Crystal, System, Method, Remark, Result
the reaction SiCl4* → SiCl3* + Cl* on Si-terminated tetragonal WSi2(112) precovered with 2.4 O per nm², 1.24 nm² cell, harmonic transition-state theory on RPBE//rev-vdW-DF2, "the surface itself rearranges; the layer has a lower arrangement that the search missed; counts from the reactant's rearranged layer; the top may be too high, as its layer is in a higher form than the reactant's", "log10(k_rev/s⁻¹) at 300 °C, per site at unit coverages -9.7"
cleavage of SiH3Cl* into SiH3* and Cl* on CoSi(100) with Co/Si termination and 1.9 preadsorbed Cp per nm², lateral cell area: 1.56 nm², harmonic transition-state theory on rev-vdW-DF2, "this method missed its lab check on clean surfaces' barriers; the barrier may be too high, as the path starts above the reactants' lowest state", "log10(k_rev/s⁻¹) at 300 °C, per site at unit coverages 6.5; log10(reaction probability per collision from the gas) at 300 °C, site blocking by the layer ignored 0.0"
the reaction HCOOH* + F* → HCOO* + HF* on Pt(111), -, harmonic transition-state theory on optB88-vdW//rev-vdW-DF2, the same calculation in rev-vdW-DF2 missed its lab check on barriers, "log10(k_rev/s⁻¹) at 300 °C, per site at unit coverages 6.5"
reaction Al(CH3)3* → Al(CH3)2* + CH3* on Al-terminated γ-TiAl(110) precovered with 17.5 F per nm², lateral cell area: 1.37 nm², harmonic transition-state theory on r2SCAN+rVV10//rev-vdW-DF2, "the same calculation in rev-vdW-DF2 missed its lab check on clean surfaces' barriers; the surface itself rearranges; the layer rearranges into a lower form than its reference; the layer has a lower arrangement that the search missed; the barrier may be too high, as the path starts above the reactants' lowest state; the search may have missed a lower arrangement of the layer; may include a further rebuilding of the surface; the slab's lower magnetic state isn't used", "log10(k_rev/s⁻¹) at 300 °C, per site at unit coverages -4.6"
NiCl2* dissociation to NiCl* and Cl* on the Ni/Si-terminated NiSi(111) surface with 2.6 preadsorbed Si atoms per nm², lateral cell area: 1.16 nm², harmonic transition-state theory on RPBE//rev-vdW-DF2, -, "log10(k_rev/s⁻¹) at 300 °C, per site at unit coverages 3.4; log10 of the reaction probability per gas-surface collision at 300 °C 0.0"
reaction Al(C2H5)3* + RuCl2(CO)3* → Al(C2H5)3Cl* + RuCl(CO)3* on the Al/Ru-terminated RuAl(110) surface, -, harmonic transition-state theory on r2SCAN+rVV10//rev-vdW-DF2, "the same calculation in rev-vdW-DF2 missed its lab check on barriers; a bond is so stretched that an adsorbate may be little more than its pieces; the barrier may be too low, as DFT didn't follow the whole path; the slab's lower magnetic state isn't used", "log10(k_rev/s⁻¹) at 300 °C, per site at unit coverages 3.1"
elementary step H2O* → OH* + H* on CH2CHCH2-covered Ru(0001) with 2.9 preadsorbed CH2CHCH2 per nm², lateral cell area: 1.02 nm², harmonic transition-state theory on RPBE//rev-vdW-DF2, -, "log10(k_rev/s⁻¹) at 300 °C, per site at unit coverages 5.4"
the reaction HI* → H* + I* on Si-terminated MnP-type RhSi(011) (axes b < a < c) precovered with 8.8 I per nm², 1.58 nm² cell, harmonic transition-state theory on r2SCAN+rVV10//rev-vdW-DF2, "the same calculation in rev-vdW-DF2 missed its lab check on clean surfaces' barriers; the layer rearranges into a higher form than its reference, and a lower one may exist; the barrier may be too high, as the path starts above the reactants' lowest state; the barrier may be too low, as DFT didn't follow the whole path", "log10(k_rev/s⁻¹) at 300 °C, per site at unit coverages 4.5"
the reaction Ir(cyclo[CCHCHCHCH])(CO)2* → Ir(CO)2* + cyclo[CCHCHCHCH]* on Ir(100), -, harmonic transition-state theory on RPBE//rev-vdW-DF2, -, "log10(k_rev/s⁻¹) at 300 °C, per site at unit coverages 8.9"
the reaction SiH3N(C(CH3)(NCH(CH3)2))(CH(CH3)2)* → SiH2N(C(CH3)(NCH(CH3)2))(CH(CH3)2)* + H* on Co/Si-terminated CoSi2(110), -, harmonic transition-state theory on r2SCAN+rVV10//rev-vdW-DF2, the same calculation in rev-vdW-DF2 missed its lab check on barriers; it probably has a faster way to split, "log10(k_rev/s⁻¹) at 300 °C, per site at unit coverages -5.4; log10 of the reaction probability per gas-surface collision at 300 °C -2.9"
surface reaction Si2H6(ads) → 2 SiH3(ads) on Si-terminated NiSi2(111) with 5.2 CH2CHCH2 per nm² coadsorbed, lateral cell area: 1.15 nm², harmonic transition-state theory on RPBE//rev-vdW-DF2, "the surface itself rearranges; the layer has a lower arrangement that the search missed; counts from the reactant's rearranged layer; the search may have missed a lower arrangement of the layer; no saddle, and the path may rise further", "log10(k_rev/s⁻¹) at 300 °C, per site at unit coverages 0.7"
SiH4* dissociation into SiH3* and H* on the Si-terminated (112) surface of tetragonal MoSi2 with 6.5 preadsorbed Br atoms per nm², lateral cell area: 1.24 nm², harmonic transition-state theory on optB88-vdW//rev-vdW-DF2, "the same calculation in rev-vdW-DF2 missed its lab check on clean surfaces' barriers; the surface itself rearranges; the layer rearranges into a higher form than its reference, and a lower one may exist; the layer has a lower arrangement that the search missed", "log10(k_rev/s⁻¹) at 300 °C, per site at unit coverages 6.8"
reaction MoO(acac)2(OH)* + H* → MoO(acac)2* + H2O* on Mo(111), acac: acetylacetonate, harmonic transition-state theory on rev-vdW-DF2, "this method missed its lab check on barriers; the barrier may be far too high, as the path may not begin at the reactant's lowest pose; only an estimate, as no saddle converged", "log10(k_rev/s⁻¹) at 300 °C, per site at unit coverages -1.9"
reaction Ti(NH3)CpCl* → Ti(NH3)(Cp)* + Cl* on N/Ti-terminated TiN(100), -, harmonic transition-state theory on optB88-vdW//rev-vdW-DF2, the same calculation in rev-vdW-DF2 missed its lab check on barriers; a lower minimum than the products' lies just after the saddle, "log10(k_rev/s⁻¹) at 300 °C, per site at unit coverages 12.7"
"dissociation of adsorbed SiH3Cl into adsorbed SiH3 and Cl on the Br-covered, Si-terminated TaSi2(10-12) surface (7.9 Br nm⁻²)", lateral cell area: 1.53 nm², harmonic transition-state theory on r2SCAN+rVV10//rev-vdW-DF2, "the same calculation in rev-vdW-DF2 missed its lab check on clean surfaces' barriers; the surface itself rearranges; the layer rearranges into a lower form than its reference; an adsorbed state may be short-lived; the layer has a lower arrangement that the search missed; the layer rearranges into a higher form than its reference, and a lower one may exist; may include a further rebuilding of the surface", "log10(k_rev/s⁻¹) at 300 °C, per site at unit coverages 5.2"
"transfer of one nitrogen atom from N2O* to the surface, leaving NO*, on Rh(111) initially covered with 1.9 Cp rings/nm²", lateral cell area: 1.57 nm², harmonic transition-state theory on RPBE//rev-vdW-DF2, -, "log10(k_rev/s⁻¹) at 300 °C, per site at unit coverages -3.0; log10(reaction probability per collision from the gas) at 300 °C, site blocking by the layer ignored -6.6"
the reaction TaNI4* → TaNI3* + I* on N-terminated ε-TaN(10-11), -, harmonic transition-state theory on RPBE//rev-vdW-DF2, -, "log10(k_rev/s⁻¹) at 300 °C, per site at unit coverages -1.1"
the reaction HCl* → Cl* + H* on Si-terminated PtSi(011) (axes b < a < c) precovered with 6.3 Cl per nm², 1.58 nm² cell, harmonic transition-state theory on RPBE//rev-vdW-DF2, "the layer rearranges into a higher form than its reference, and a lower one may exist; the surface itself rearranges", "log10(k_rev/s⁻¹) at 300 °C, per site at unit coverages 6.4"
the reaction CHC* → CH* + C* on Al/Cu-terminated θ-CuAl2(101), -, harmonic transition-state theory on optB88-vdW//rev-vdW-DF2, the same calculation in rev-vdW-DF2 missed its lab check on barriers; the surface itself rearranges; the saddle has no imaginary mode on a rigid slab, "log10(k_rev/s⁻¹) at 300 °C, per site at unit coverages 6.1"
dissociation of SiHCl3* into SiHCl2* and Cl* on the Si-terminated NbSi2(10-12) surface precovered with 13.7 Si atoms/nm², lateral cell area: 1.53 nm², harmonic transition-state theory on RPBE//rev-vdW-DF2, the surface itself rearranges; the layer has a lower arrangement that the search missed, "log10(k_rev/s⁻¹) at 300 °C, per site at unit coverages -7.2"
bond scission SiHCl3* → SiHCl2* + Cl* on Ru/Si-terminated CsCl-structure RuSi(110) bearing 2.1 coadsorbed trimethylenemethane per nm², "0.97 nm² cell, tmm: trimethylenemethane", harmonic transition-state theory on rev-vdW-DF2, this method missed its lab check on clean surfaces' barriers, "log10(k_rev/s⁻¹) at 300 °C, per site at unit coverages -3.9; log10(reaction probability per collision from the gas) at 300 °C, site blocking by the layer ignored -5.5"
reaction TiCpCl3* + SiI3* → TiCpCl2* + SiClI3* on Si-terminated C49-TiSi2(021) (axes a < c < b), -, harmonic transition-state theory on rev-vdW-DF2, "this method missed its lab check on barriers; the surface itself rearranges; only an estimate, as no saddle converged; further bonds break past the saddle", "log10(k_rev/s⁻¹) at 300 °C, per site at unit coverages 6.4"
NiCl2(ads) → NiCl(ads) + Cl(ads) over Cl-precovered (7.5 per nm²) Al/Ni-terminated NiAl(110), lateral cell area: 0.94 nm², harmonic transition-state theory on rev-vdW-DF2, "this method missed its lab check on clean surfaces' barriers; the saddle has no imaginary mode on a rigid slab; the layer rearranges into a higher form than its reference, and a lower one may exist", "log10(k_rev/s⁻¹) at 300 °C, per site at unit coverages 3.2; log10(reaction probability per collision from the gas) at 300 °C, site blocking by the layer ignored 0.0"
the reaction Si2Cl6* → SiCl2SiCl3* + Cl* on Si-terminated ZrSi2(021) (axes c < a < b), -, harmonic transition-state theory on RPBE//rev-vdW-DF2, DFT didn't follow the whole path, "log10(k_rev/s⁻¹) at 300 °C, per site at unit coverages -2.5; log10 of the reaction probability per gas-surface collision at 300 °C -15.9"
"TiSi(210) surface reaction SiHI2* → SiHI* + I* (Si-terminated slab, cell edges b < c < a)", -, harmonic transition-state theory on rev-vdW-DF2, "this method missed its lab check on barriers; no saddle, as the path falls straight to the products", "log10(k_rev/s⁻¹) at 300 °C, per site at unit coverages 11.4"
reaction SiCl* + H* → HCl* + Si* on Ni-terminated δ-Ni2Si(100) (axes b < a < c) precovered with 15.3 Si per nm², lateral cell area: 1.05 nm², harmonic transition-state theory on r2SCAN+rVV10//rev-vdW-DF2, "the same calculation in rev-vdW-DF2 missed its lab check on clean surfaces' barriers; the barrier may be too high, as the path starts above the reactants' lowest state", "log10(k_rev/s⁻¹) at 300 °C, per site at unit coverages 6.0"
reaction Co(acac)3* + H* → Co(acac)2* + Hacac* on Al/Co-terminated CoAl(110), "Hacac: acetylacetone (enol), acac: acetylacetonate", harmonic transition-state theory on rev-vdW-DF2, this method missed its lab check on barriers; the program warned about an electronic state; DFT didn't follow the whole path, "log10(k_rev/s⁻¹) at 300 °C, per site at unit coverages -6.8"
dissociation of MoOBr* into MoBr* and O* on the Si-terminated Mo3Si(110) surface precovered with 17.7 Si atoms/nm², lateral cell area: 1.35 nm², harmonic transition-state theory on r2SCAN+rVV10//rev-vdW-DF2, the same calculation in rev-vdW-DF2 missed its lab check on clean surfaces' barriers; the surface itself rearranges; an adsorbed state may be short-lived; the saddle has no imaginary mode on a rigid slab; the search may have missed a lower arrangement of the layer, "log10(k_rev/s⁻¹) at 300 °C, per site at unit coverages -0.9"
Hf(NH3)I(a) → Hf(NH3)(a) + I(a) on HfN(100)-Hf/N, -, harmonic transition-state theory on rev-vdW-DF2, this method missed its lab check on barriers; a lower minimum than the products' lies just after the saddle, "log10(k_rev/s⁻¹) at 300 °C, per site at unit coverages 13.1"